DFT results

We ran rev-vdW-DF2//r²SCAN+rVV10 on the reaction Al* + 3 F* + 3 HBr(g) → Al vacancy + AlBr3(g) + 3 HF(g) at a top Al atom (originally bonded to 3 F and 3 O) on α-Al2O3(0001) slab with a fluorinated surface holding 10.2 F per nm² (1.37 nm² cell of a rebuilt version of the surface) (remark: r2SCAN+rVV10 missed its lab check on which materials etch; the starting site has a lower form; the surface has many rebuilt forms, and lower ones may exist) and found that its overall reaction energy per atom removed is 4.76 eV.
We ran r²SCAN+rVV10 on the etch reaction NiCl2(s) + NH3(g) → NiCl(NH2)(g) + HCl(g) of bulk NiCl2 (R-3m) and found that its overall reaction energy per atom removed is 3.57 eV.
When the reaction Ga* + 3 F* + Sn(acac)2(g) → GaF2(acac)(g) + SnF(acac)(g) at the added Ga atom (originally bonded to 6 F) on GaF3(01-12) with one added GaF3 unit (2.01 nm² cell) is calculated with r²SCAN+rVV10 (remark: this method missed its lab check on which materials etch), the overall reaction energy per atom removed is 1.68 eV.
We ran r²SCAN+rVV10 on the reaction Ga* + 3 F* + 3 CH3COOH(g) → Ga vacancy + Ga(CH3COO)3(g) + 3 HF(g) at a top Ga atom (originally bonded to 3 F and 2 O) on β-Ga2O3(010) slab with a fluorinated surface holding 11.6 F per nm² (A = 1.37 nm² per surface cell) (remark: this method missed its lab check on which materials etch; the surface is metastable, as it has a lower form) and found that its overall reaction energy per atom removed is 4.09 eV.
We ran RPBE//r²SCAN+rVV10 on the reaction Ru* + 3 CO(g) → Ru(CO)3(g) at the added Ru atom (originally bonded to 3 Ru) on Ru(0001) with an adatom (1.57 nm² cell) (remark: not checked against measurements; its electronic state is in doubt) and found that its overall reaction energy per atom removed is -1.94 eV.
We ran RPBE//r²SCAN+rVV10 on the reaction La* + 3 F* + 3 Sn(acac)2(g) → La vacancy + La(acac)3(g) + 3 SnF(acac)(g) at a top La atom (originally bonded to 9 F) on LaF3(0001) (A = 1.33 nm² per surface cell) (remark: r2SCAN+rVV10 missed its lab check on which materials etch) and found that its overall reaction energy per atom removed is 1.32 eV.
We ran rev-vdW-DF2//r²SCAN+rVV10 on the reaction Ba* + 2 F* + Hacac(g) → Ba vacancy + BaF(acac)(g) + HF(g) at a top Ba atom (originally bonded to 7 F) on BaF2(111) (A = 1.48 nm² per surface cell) (remark: r2SCAN+rVV10 missed its lab check on which materials etch) and found that its overall reaction energy per atom removed is 5.29 eV.
We ran RPBE//r²SCAN+rVV10 on the reaction Al* + 3 F* + Sn(acac)2(g) → Al vacancy + AlF2(acac)(g) + SnF(acac)(g) at a top Al atom (originally bonded to 4 F and 2 O) on AlOF in amorphous form (1.39 nm² cell of a rebuilt version of the surface) (remark: r2SCAN+rVV10 missed its lab check on which materials etch; one site of one small amorphous model) and found that its overall reaction energy per atom removed is 1.59 eV.